First-principles data

PBEsol ΔSCF on r2SCAN+rVV10 geometries predicts that a surface As atom (bonded to 3 In, and to Hf of the adsorbate; 0.4 Å below the adsorbate-free surface's top heavy atom) beside the adsorbed product of the step HfCl4 → HfCl3* + Cl* on pristine InAs (110) facet (coverage 0.64 per nm²) (remark: its lab check passed, but had no case like this; the product may have lower forms) has an As 3d5/2 core-level shift with respect to the substrate line of 0.21 eV. PBEsol ΔSCF on r2SCAN+rVV10 geometries predicts that a surface As atom (bonded to Ga and As, and to Cl of the adsorbate; 0.1 Å above the adsorbate-free surface's top heavy atom) beside reacted ClF3 (split into Cl (on As and In), F (on Ga), F (on In) and F (on Ga and In)) on pristine In<sub>0.5</sub>Ga<sub>0.5</sub>As (110) facet (coverage 0.69 per nm²) (remark: its lab check passed, but had no case like this; the alloy is an ordered stand-in; other products may be lower; less sure, as electrons probably drifted into a level that the hole pulls down) has an As 3d5/2 core-level shift with respect to the substrate line of 1.25 eV.